Task: estimate the DFT-r2SCAN result for ZnBe2Ni3 (space group P-3m1).
Answer: E_f -0.31 eV atom⁻¹

Task: estimate the DFT-r2SCAN result for Zn4SrGe (space group P-6m2).
Answer: E_f -0.18 eV atom⁻¹

Task: estimate the r²SCANh result for Al9Mg5YC10 (space group Cm).
Answer: E_f -0.21 eV atom⁻¹

Q: What does DFT-r2SCAN give for Na2BiSbS4 (space group P-1)?
A: The E_f is -0.81 eV atom⁻¹.

Task: estimate the DFT-r2SCAN result for Tc2Y (space group C2/c).
Answer: E_f -0.14 eV atom⁻¹

Task: estimate the DFT-r2SCAN result for Al2Si7C7N2 (space group Cmc21).
Answer: E_f -0.58 eV atom⁻¹

Task: estimate the DFT-HSE06 result for Au3Zn2CuSi2Te8 (space group P-4).
Answer: E_f -0.24 eV atom⁻¹

Q: What does DFT-r2SCAN give for half-Heusler SnPtTh?
A: The E_f is -1.18 eV atom⁻¹.